Simulation summary

La2BeSiN (P21/m)
functional: r2SCAN
n(N 2p) per atom summed over filled states: 4.0
centre of gravity of the occupied N 2p states with respect to the Fermi energy: -3.42 eV

Sc2CrSbO8 (Cmmm)
functional: r²SCAN+U
Cr-projected spin moment magnitude from a calculation with spin-orbit coupling: 1.06 μ_B
total spin magnetic moment with spin-orbit coupling: 1.00 μB per formula unit

La(CN2)Cl (P21/m)
functional: HSE06
calculated energy gap: 4.66 eV

MgIr4Sn6 (I-42m)
functional: r2SCAN
avg. Bader charge (Mg): 1.60 e
avg. Bader charge (Ir): -1.31 e
avg. Bader charge (Sn): 0.61 e

C10H14O2 (Cc)
functional: r²SCAN+rVV10 shifted to the HSE06 gap
refractive index in the long-wavelength limit: 1.63
high-frequency dielectric constant: 2.67
RI at 589 nm: 1.65
long-wavelength birefringence: 0.137
birefringence at 589 nm: 0.150
Abbe number (ν_d): 51

LaSnS (P4/nmm)
functional: r²SCAN+rVV10
EFG V_zz (S): -2.48 ×10²¹ V/m²
EFG asymmetry parameter η at the S site: 0.00
S quadrupolar coupling constant C_Q (absolute value): 4.16 MHz
highest nuclear quadrupole resonance frequency of sulfur: 2.08 MHz

MnAmSbO6 (P-31c)
functional: r²SCAN+U
avg. Bader charge (Mn): 2.01 e
avg. Bader charge (Am): 2.27 e
avg. Bader charge (Sb): 3.05 e
avg. Bader charge (O): -1.22 e

Sr2Cu4BiSb3 (P-4m2)
functional: r2SCAN
strontium 4d density of states at the Fermi energy per eV per strontium atom: 0.19
copper 3d density of states at the Fermi energy per eV per copper atom: 0.13
bismuth 6s density of states at the Fermi energy per eV per bismuth atom: 0.036
bismuth 6p density of states at the Fermi energy per eV per bismuth atom: 0.52
antimony 5s density of states at the Fermi energy per eV per antimony atom: 0.031
antimony 5p density of states at the Fermi energy per eV per antimony atom: 0.41

C14H30N8O4Pt (P-1)
functional: HSE06
calculated energy gap: 3.55 eV

V3W2Si3 (Ibam)
functional: r2SCAN
lightness in the CIE L*a*b* color space: 79
a* value: 1
b* coordinate in CIELAB colour space: 4
C*: 4

CuNbO3 (R-3c)
functional: r²SCAN with spin–orbit coupling
magnitude of the valence-band spin splitting: 0.00 meV
linear spin-splitting coefficient for holes: 0.00 eV Å
spin-orbit-induced spin splitting in the conduction band: 0.00 meV
spin-splitting parameter α of the conduction band: 0.00 eV Å

BaDy2CoO5 (Pnma)
functional: r²SCAN+U
ΔH_f: -3.18 eV per atom

Ca2CdSb2 (Cmc21)
functional: r²SCAN+rVV10
closest Cd–Sb contact distance: 2.82 Å
closest Ca–Sb contact distance: 3.13 Å

BaRu4Sn6 (I-42m)
functional: r2SCAN
Ru quadrupolar coupling constant C_Q (absolute value): 52.2 MHz
highest nuclear quadrupole resonance frequency of ruthenium: 14.8 MHz

LiErIn2Cl6 (P21/c)
functional: HSE06
remark: 4f levels left out
calculated min. direct gap: 4.34 eV

Ti7NbN8 (Fm-3m)
functional: r2SCAN
EFG V_zz (Nb): 0.00 ×10²¹ V/m²

SnV2WO8 (Cmmm)
functional: r²SCAN+U shifted to the HSE06 gap
refractive index in the long-wavelength limit: 2.44
high-frequency dielectric constant: 5.97
RI at 589 nm: 2.75
long-wavelength birefringence: 0.244
birefringence at 589 nm: 0.648
direct absorption edge (α = 1 μm⁻¹): 1.75 eV

C13H16N2S (P-1)
functional: r²SCAN+rVV10
n(C 2p) per atom summed over filled states: 2.8
occupied C 2p band center relative to the valence band maximum: -5.05 eV
n(H 1s) per atom summed over filled states: 0.7
occupied H 1s band center relative to the valence band maximum: -5.54 eV
n(N 2p) per atom summed over filled states: 3.5
occupied N 2p band center relative to the valence band maximum: -6.01 eV

Tl2Zr(PO4)2 (P-3)
functional: r²SCAN shifted to the HSE06 gap
direct absorption edge (α = 1 μm⁻¹): 5.30 eV
calculated excess of the optical onset over the energy gap: 0.04 eV
direct absorption edge (α = 10 μm⁻¹): 5.48 eV
optical absorption coefficient for vertical transitions at a wavelength of 589 nm: 0.00 per μm
theoretical maximum power conversion efficiency of a 0.5 μm thick solar cell from direct absorption: 0.0 %

AcAl3(BO3)4 (R32)
functional: r2SCAN
⟨V_Bader⟩(Al): 3.3 Å^3
⟨V_Bader⟩(Ac): 19.1 Å^3
⟨V_Bader⟩(B): 1.4 Å^3
⟨V_Bader⟩(O): 13.0 Å^3

Ac4IrBr5 (Immm), Mössbauer hyperfine parameters of 193Ir
functional: r²SCAN+rVV10
δ_IS (Ir, rel. to Ir metal): 3.13 mm/s

Ba3CuGa3 (C2/m)
functional: r2SCAN
calculated energy gap: 0.00 eV

La13Au2 (P-1)
functional: r2SCAN
unscreened plasma frequency: 1.58 eV
v_F,rms: 1.65 ×10⁵ m/s
resistivity–mean free path product (ρλ): 35.4 ×10⁻¹⁶ Ω m²
lowest Drude plasma frequency: 1.42 eV
maximum Drude plasma frequency: 1.71 eV
resistivity × MFP along the best axis: 31.3 ×10⁻¹⁶ Ω m²

Ba6Zn2P (P21/c)
functional: r2SCAN
closest Ba–P contact distance: 3.12 Å
closest Ba–Zn contact distance: 3.49 Å